First-principles data

formula	case	theory	remark	log10 of the site-normalized forward rate constant in s⁻¹ at unit coverages, 200 °C	log10 of the site-normalized forward rate constant in s⁻¹ at unit coverages, 300 °C	log10 of the site-normalized forward rate constant in s⁻¹ at unit coverages, 400 °C	log10 of the reverse reaction rate per site in s⁻¹ at unit coverages and 300 °C
reaction step from MoOF4* and AlH2* to MoOF3* and AlH2F* on the Mo(110) facet	-	harmonic transition-state theory on RPBE//rev-vdW-DF2	-	8.4	9.1	9.6	-6.5
the reaction Ru(dmpd)2* + O* → Ru(dmpd)* + CH3C(CH2)CHC(CH2)(CH3)O* on Ru(10-15)	dmpd: 2,4-dimethylpentadienyl	harmonic transition-state theory on rev-vdW-DF2	this method missed its lab check on barriers; a much lower path may exist; only an estimate, as no saddle converged	-16.6	-11.1	-7.3	-14.4